DFT results

crystal & space group & functional & result \\
\hline
YGaAl4 & Immm, #71 & r2SCAN meta-GGA & electron occupation of the 3p subshell per aluminum atom 2.0; barycentre of the filled part of the Al 3p band referenced to the Fermi energy -3.43 eV \\
Cu6Zn & R-3 & r2SCAN meta-GGA & single-crystal elastic constant C15 -24.8 GPa \\
AuSi & Cmcm & r2SCAN meta-GGA & bulk modulus B0 65 GPa \\
CeAmZr2O7 & Imma, #74 & HSE06 hybrid DFT & magnitude of the largest Am magnetic moment within atomic spheres 5.41 μB; magnitude of the largest Ce magnetic moment within atomic spheres 0.94 μB \\